formula & symmetry & system & functional & remark & result \\
\hline
monoclinic Sc$_{7}$SnO$_{12}$ & C2 & distant dopant pair & optB88-vdW & doubtful & calculated largest spacing between adjacent energy levels near the Fermi level 2.006 eV \\
monoclinic Ta$_{3}$WSe$_{8}$ & Cm & $\mathrm{Va_{Se}}^{0}$ (site 4 of 8), 36-atom cell, chemical potentials of the pure elements & rVV10 & - & formation energy 2.25 eV \\
cubic Cs$_{2}$NpBr$_{6}$ (111) surface & Fm-3m & 6.3 Å thick layer & HSE06 hybrid DFT & - & CBM depth below vacuum 3.80 eV \\
orthorhombic LuAlSi & Cmcm & - & DFT (PBEsol) & - & density of states N(E) averaged over approximately E$_{F}$ ± 0.2 eV 0.286 states/eV per atom \\
tetragonal ordered Mg$_{0.5}$Cd$_{0.5}$O & I-42d & $\mathrm{Va_{Mg}}^{0}$, supercell size: 32 atoms & r2SCAN-L & doubtful & calculated largest spacing between adjacent energy levels near the Fermi level 0.919 eV \\
Sc2MnC2 & C2/m & - & MACE-MPA-0 (machine-learned potential) & - & Hill shear modulus 69.57 GPa; isotropic Young's modulus in the Voigt–Reuss–Hill (VRH) scheme 175.2 GPa; Voigt-Reuss-Hill Poisson ratio ν$_{VRH}$ 0.259; longitudinal wave velocity of the polycrystalline aggregate 7.103 km/s; v$_{t}$ (polycrystal) 4.050 km/s; elastic Debye temperature θ$_{D}$ 566.7 K \\
monoclinic InSb$_{3}$Se$_{6}$ (010) surface & P2$_{1}$/m & 6.1 Å thick layer & DFT (PBEsol) & - & surface energy per unit area 0.48 J/m² \\
Rb2Co2NiS4 & Fmmm & Au substituting for Ni, 1 in 4 & r2SCAN meta-GGA & - & total spin moment per cell 9 Bohr magnetons; maximum site-projected spin moment 1.072 Bohr magnetons \\
InAl4As3Sb2 & Imm2 & (100) surface, 8.4 Å film & PBEsol+D3 & - & CBM depth below vacuum 4.03 eV \\
Nb3Mo13 & Amm2 & neutral Mo vacancy (site 5 of 7), 32-atom cell & HSE06 hybrid DFT & - & density of states N(E) averaged over approximately E$_{F}$ ± 0.4 eV 0.489 states/eV per atom \\
vesignieite BaH$_{2}$Cu$_{3}$V$_{2}$O$_{10}$ & C2/m & $\mathrm{P_{O}}$ (site 1 of 4), site fraction 1/20 & DFT (PBEsol) & not the ground state & ΔE$_{sub}$ 3.13 eV \\
rhombohedral Y$_{8}$Si$_{3}$PTe$_{4}$ & R-3m & $\mathrm{Si_{i}}^{0}$, supercell size: 32 atoms & r2SCAN meta-GGA & - & max. displacement of host atoms 0.453 Å \\
orthorhombic TaO$_{2}$F & Imma & $\mathrm{Ti_{Ta}}$, site fraction 1/8 & GAM & - & total spin moment per cell 1 Bohr magnetons; maximum site-projected spin moment 0.180 Bohr magnetons \\
Ge6Si3C & Cm & Bi substituting for Ge (site 3 of 6), 1 in 18 & WC & - & density of states N(E) averaged over approximately E$_{F}$ ± 0.4 eV 0.188 states/eV per atom \\
Tl2ReCl2Br4 & C2/m & (110) surface, 17.2 Å film & PET-OMat-S (machine-learned potential) & not the ground state & surface energy per unit area 0.02 J/m² \\
tetragonal La$_{3}$Zn$_{2}$ (001) surface & I4/mmm & 9.5 Å thick layer & HSE06 hybrid DFT & - & density of states N(E) averaged over approximately E$_{F}$ ± 0.2 eV 0.710 states/eV per atom \\